DFT results

Task: estimate the r²SCAN+rVV10 with HSE06 band edges result for B<sub>Se</sub> in monoclinic arsenic selenide (P2<sub>1</sub>/c) (occupying the 4e lattice site, which has 2 arsenic nearest neighbours at 2.41 Å on average, grown to best favour this defect, with boron and selenium chemical potentials of -0.24 eV and -0.23 eV measured from their elemental values) (remark: a lower state may be missing; not checked against measurements).
Answer: formation energy with Fermi level at valence band top (charge +1) 1.16 eV, formation energy with Fermi level at valence band top (charge 0) 2.13 eV, formation energy with Fermi level at valence band top (charge -1) 2.76 eV, formation energy with Fermi level at valence band top (charge -3) 7.48 eV and formation energy with Fermi level in mid gap 1.76 eV

Task: estimate the r²SCAN with HSE06 band edges result for F<sub>i</sub> in PZT 50/50 (R3m) (best-case growth conditions for incorporation, μ_F = -3.17 eV with the elemental standard state as zero) (remark: a lower state may be missing; the guest may have taken a host atom's site; not checked against measurements).
Answer: formation energy with Fermi level at valence band top (charge +1) 0.95 eV

Task: estimate the r²SCAN with HSE06 band edges result for Ru<sub>i</sub> in zirconium dioxide (Pca2<sub>1</sub>) (best-case growth conditions for incorporation, μ_Ru = 0 eV with the elemental standard state as zero) (remark: a lower state may be missing; not checked against measurements).
Answer: formation energy with Fermi level at valence band top (charge +3) -3.30 eV, formation energy with Fermi level at valence band top (charge +2) -1.42 eV, formation energy with Fermi level at valence band top (charge +1) 2.04 eV, formation energy with Fermi level at valence band top (charge 0) 5.40 eV, formation energy with Fermi level at valence band top (charge -1) 9.95 eV and formation energy with Fermi level at valence band top (charge -2) 14.29 eV

Q: What does r²SCAN with HSE06 band edges give for Se<sub>O</sub> in rutile titanium dioxide (growth conditions chosen to minimise the dopant's formation energy, chemical potentials of -0.68 eV (Se) and -3.71 eV (O) referenced to the elements) (remark: not checked against measurements)?
A: The formation energy with Fermi level at valence band top (charge +5) is -7.79 eV, the formation energy with Fermi level at valence band top (charge +4) is -6.23 eV, the formation energy with Fermi level at valence band top (charge +3) is -3.15 eV, the formation energy with Fermi level at valence band top (charge +2) is -1.21 eV, the formation energy with Fermi level at valence band top (charge +1) is 1.08 eV and the formation energy with Fermi level at valence band top (charge 0) is 2.81 eV.

Q: What does r²SCAN+rVV10 with HSE06 band edges give for Re on In's site in zinc-blende InP (F-43m) (in the growth that favours it most, with chemical potentials relative to the elements of -0.15 eV for Re and -0.05 eV for In) (remark: the defect may not keep this charge in a larger cell; not checked against measurements)?
A: The formation energy with Fermi level at valence band top (charge +3) is 2.20 eV.

Q: What does r²SCAN with HSE06 band edges give for Ag<sub>Si</sub> in 4H-silicon carbide (site 2b, first shell 4 × C at 1.89 Å on average, in the dopant's best-case growth limit, with Ag at 0 eV and Si at -0.59 eV versus their elemental reference phases) (remark: not converged with the cell's size; an unsure finite-size correction; not checked against measurements)?
A: The formation energy with Fermi level at valence band top (charge -3) is 12.81 eV.

Q: What does r²SCAN with HSE06 band edges give for Zn<sub>i</sub> in zinc-blende gallium phosphide (F-43m) (best-case growth conditions for incorporation, μ_Zn = 0 eV with the elemental standard state as zero) (remark: a lower state may be missing; the defect may not keep this charge in a larger cell; not checked against measurements)?
A: The formation energy with Fermi level at valence band top (charge -1) is 5.89 eV.

Task: estimate the r²SCAN with HSE06 band edges result for Br on Si's site in diamond cubic Si (Fd-3m) (in the growth that favours it most, with chemical potentials relative to the elements of -1.15 eV for Br and 0 eV for Si) (remark: not checked against measurements).
Answer: formation energy with Fermi level at valence band top (charge +2) 3.26 eV, formation energy with Fermi level at valence band top (charge +1) 3.51 eV, formation energy with Fermi level at valence band top (charge 0) 4.42 eV, formation energy with Fermi level at valence band top (charge -1) 5.82 eV and formation energy with Fermi level in mid gap 4.08 eV

Q: What does hybrid DFT (HSE06) give for Si<sub>O</sub> in polar orthorhombic hafnia (Pca2<sub>1</sub>) (4a site coordinated by 3 Hf and 1 O, average neighbour distance 2.21 Å, with elemental reservoirs) (remark: not checked against measurements)?
A: The formation energy with Fermi level at valence band top (charge +2) is 2.65 eV, the formation energy with Fermi level at valence band top (charge 0) is 10.69 eV and the formation energy with Fermi level at valence band top (charge -2) is 20.07 eV.

Q: What does r²SCAN with HSE06 band edges give for In<sub>Hf</sub> in HZO (P2<sub>1</sub>) (atomically ordered alloy, growth limit most favourable to defect formation, indium and hafnium chemical potentials of -2.98 and -9.21 eV, respectively, measured from the elements) (remark: not checked against measurements)?
A: The formation energy with Fermi level at valence band top (charge +1) is 1.16 eV, the formation energy with Fermi level at valence band top (charge -1) is 2.77 eV and the formation energy with Fermi level in mid gap is -0.08 eV.

Task: estimate the hybrid DFT (HSE06) result for interstitial Ta in wurtzite AlN (P63mc) (with the pure elements as reservoirs) (remark: a lower state may be missing; a hybrid suits this metal reservoir poorly; not checked against measurements).
Answer: formation energy with Fermi level at valence band top (charge -1) 16.78 eV

Task: estimate the r²SCAN with HSE06 band edges result for interstitial Co in bixbyite In2O3 (Ia-3) (in the growth that favours it most, with chemical potentials relative to the elements of 0 eV for Co) (remark: a lower state may be missing; not checked against measurements).
Answer: formation energy with Fermi level at valence band top (charge +2) -2.49 eV, formation energy with Fermi level at valence band top (charge +1) -0.20 eV and formation energy with Fermi level in mid gap 0.12 eV

Task: estimate the r²SCAN with HSE06 band edges result for Ti<sub>i</sub> in β-molybdenum disilicide (best-case growth conditions for incorporation, μ_Ti = -1.24 eV with the elemental standard state as zero) (remark: an unsure finite-size correction; a lower state may be missing; the defect may not keep this charge in a larger cell; not checked against measurements).
Answer: formation energy with Fermi level at valence band top (charge +3) 8.42 eV

Task: estimate the r²SCAN with HSE06 band edges + a hydrogenic model with r²SCAN's band mass result for Ta on In's site in wurtzite InN (P63mc) (with chemical potentials relative to the elements of -3.05 eV for Ta and 0 eV for In) (remark: an unsure finite-size correction; not checked against measurements).
Answer: formation energy with Fermi level at valence band top (charge +1) -1.99 eV and formation energy with Fermi level at valence band top (charge 0) -1.32 eV

Q: What does r²SCAN with HSE06 band edges give for Ge on Dy's site in Dy2O3 (Ia-3) (on the 8a site with 6 O neighbours at a mean 2.28 Å, in the growth that favours it most, with chemical potentials relative to the elements of 0 eV for Ge and -4.83 eV for Dy) (remark: the guest's 4f shell is frozen; not checked against measurements)?
A: The formation energy with Fermi level at valence band top (charge +1) is -1.71 eV, the formation energy with Fermi level at valence band top (charge 0) is 2.46 eV, the formation energy with Fermi level at valence band top (charge -1) is 5.46 eV and the formation energy with Fermi level in mid gap is 1.02 eV.

Q: What does r²SCAN with HSE06 band edges + a hydrogenic model with r²SCAN's band mass give for Li<sub>i</sub> in cubic boron arsenide (F-43m) (best-case growth conditions for incorporation, μ_Li = -1.27 eV with the elemental standard state as zero) (remark: a lower state may be missing; not checked against measurements)?
A: The formation energy with Fermi level at valence band top (charge 0) is 3.14 eV.

Task: estimate the r²SCAN with HSE06 band edges + a polaron self-interaction correction result for Ca<sub>Al</sub> in Al<sub>7</sub>InN<sub>8</sub> (Cm) (ordered alloy, Wyckoff position 2a, neighbors: 4 N, mean distance 1.91 Å, element-referenced chemical potentials Ca: -2.43 eV, Al: -3.06 eV) (remark: not converged with the cell's size; not checked against measurements).
Answer: formation energy with Fermi level at valence band top (charge 0) 3.24 eV

Task: estimate the r²SCAN with HSE06 band edges result for Zr<sub>C</sub> in cubic diamond (carbon) (growth conditions chosen to minimise the dopant's formation energy, chemical potentials of -2.13 eV (Zr) and 0.12 eV (C) referenced to the elements) (remark: not converged with the cell's size; an unsure finite-size correction; not checked against measurements).
Answer: formation energy with Fermi level at valence band top (charge +2) 15.44 eV

Q: What does r²SCAN+rVV10 with HSE06 band edges + a hydrogenic model with r²SCAN's band mass give for Cu<sub>i</sub> in γ-indium monoselenide (R3m) (best-case growth conditions for incorporation, μ_Cu = 0 eV with the elemental standard state as zero) (remark: a lower state may be missing; not checked against measurements)?
A: The formation energy with Fermi level at valence band top (charge 0) is 1.55 eV.

Task: estimate the r²SCAN+rVV10 with HSE06 band edges result for Ti<sub>i</sub> in greenockite (cadmium sulphide) (best-case growth conditions for incorporation, μ_Ti = -1.84 eV with the elemental standard state as zero) (remark: a lower state may be missing; not checked against measurements).
Answer: formation energy with Fermi level at valence band top (charge +2) -0.79 eV and formation energy with Fermi level in mid gap 1.44 eV

Q: What does r²SCAN with HSE06 band edges give for C<sub>i</sub> in rhombohedral yttrium oxyfluoride (best-case growth conditions for incorporation, μ_C = 0 eV with the elemental standard state as zero) (remark: a lower state may be missing; not checked against measurements)?
A: The formation energy with Fermi level at valence band top (charge +2) is -0.69 eV, the formation energy with Fermi level at valence band top (charge +1) is 2.40 eV, the formation energy with Fermi level at valence band top (charge 0) is 6.36 eV and the formation energy with Fermi level in mid gap is 5.71 eV.

Task: estimate the r²SCAN+rVV10 with HSE06 band edges result for O<sub>Te</sub> in 2H-molybdenum ditelluride (growth conditions chosen to minimise the dopant's formation energy, chemical potentials of -3.14 eV (O) and -0.35 eV (Te) referenced to the elements) (remark: the defect may not keep this charge in a larger cell; not checked against measurements).
Answer: formation energy with Fermi level at valence band top (charge -1) 2.53 eV

Q: What does r²SCAN with HSE06 band edges give for Mo<sub>Al</sub> in Al<sub>7</sub>GaN<sub>8</sub> (Cm) (ordered alloy, 4-fold N-coordinated 4b site, mean host bond length 1.89 Å, optimal growth conditions for incorporation on this site, μ(Mo) = -0.16 eV and μ(Al) = -2.23 eV with respect to the elements) (remark: an unsure finite-size correction; not checked against measurements)?
A: The formation energy with Fermi level at valence band top (charge +3) is -3.13 eV and the formation energy with Fermi level at valence band top (charge -3) is 19.32 eV.

Task: estimate the r²SCAN with HSE06 band edges result for P<sub>i</sub> in wurtzite zinc oxide (P6<sub>3</sub>mc) (best-case growth conditions for incorporation, μ_P = -0.73 eV with the elemental standard state as zero) (remark: a lower state may be missing; an unsure finite-size correction; the guest may have taken a host atom's site; not checked against measurements).
Answer: formation energy with Fermi level at valence band top (charge +5) -6.04 eV, formation energy with Fermi level at valence band top (charge +4) -4.09 eV and formation energy with Fermi level in mid gap 0.32 eV

Q: What does r²SCAN with HSE06 band edges + a hydrogenic model with r²SCAN's band mass give for Cu<sub>i</sub> in zinc-blende aluminum phosphide (F-43m) (best-case growth conditions for incorporation, μ_Cu = 0 eV with the elemental standard state as zero) (remark: a lower state may be missing; not converged with the cell's size; not checked against measurements)?
A: The formation energy with Fermi level at valence band top (charge 0) is 2.04 eV.

Q: What does r²SCAN+rVV10 with HSE06 band edges + a hydrogenic model with r²SCAN's band mass give for Si<sub>Sb</sub> in gallium antimonide-I (growth conditions chosen to minimise the dopant's formation energy, chemical potentials of 0 eV (Si) and -0.42 eV (Sb) referenced to the elements) (remark: an unsure finite-size correction; not checked against measurements)?
A: The formation energy with Fermi level at valence band top (charge 0) is 0.53 eV.

Q: What does r²SCAN with HSE06 band edges give for La<sub>B</sub> in boron nitride (F-43m) (growth conditions chosen to minimise the dopant's formation energy, chemical potentials of -2.55 eV (La) and -1.6 eV (B) referenced to the elements) (remark: not converged with the cell's size; an unsure finite-size correction; not checked against measurements)?
A: The formation energy with Fermi level at valence band top (charge +2) is 13.27 eV.

Q: What does r²SCAN with HSE06 band edges + a polaron self-interaction correction give for In<sub>Ta</sub> in ferroelectric lithium tantalate (growth conditions chosen to minimise the dopant's formation energy, chemical potentials of -2.98 eV (In) and -8.51 eV (Ta) referenced to the elements) (remark: not checked against measurements)?
A: The formation energy with Fermi level at valence band top (charge -1) is 4.95 eV.

Task: estimate the r²SCAN with HSE06 band edges result for Sb on Zn's site in zinc-blende ZnSe (F-43m) (in the growth that favours it most, with chemical potentials relative to the elements of 0 eV for Sb and -1.23 eV for Zn) (remark: not checked against measurements).
Answer: formation energy with Fermi level at valence band top (charge +2) 0.06 eV, formation energy with Fermi level at valence band top (charge +1) 0.40 eV, formation energy with Fermi level at valence band top (charge 0) 2.22 eV, formation energy with Fermi level at valence band top (charge -1) 4.63 eV and formation energy with Fermi level in mid gap 1.61 eV

Q: What does r²SCAN with HSE06 band edges give for W<sub>Y</sub> in YAG (YAG) (growth conditions chosen to minimise the dopant's formation energy, chemical potentials of 0 eV (W) and -5.2 eV (Y) referenced to the elements) (remark: an unsure finite-size correction; not checked against measurements)?
A: The formation energy with Fermi level at valence band top (charge +3) is -6.03 eV.

Task: estimate the r²SCAN with HSE06 band edges + a polaron self-interaction correction result for Na<sub>i</sub> in low quartz (silica) (best-case growth conditions for incorporation, μ_Na = -0.95 eV with the elemental standard state as zero) (remark: a lower state may be missing; not checked against measurements).
Answer: formation energy with Fermi level at valence band top (charge 0) 2.50 eV

Q: What does r²SCAN+rVV10 with HSE06 band edges give for K<sub>In</sub> in zinc-blende indium arsenide (growth conditions chosen to minimise the dopant's formation energy, chemical potentials of -1.23 eV (K) and -0.61 eV (In) referenced to the elements) (remark: not converged with the cell's size; not checked against measurements)?
A: The formation energy with Fermi level at valence band top (charge 0) is 2.96 eV, the formation energy with Fermi level at valence band top (charge -1) is 3.90 eV, the formation energy with Fermi level at valence band top (charge -2) is 4.77 eV and the formation energy with Fermi level in mid gap is 2.96 eV.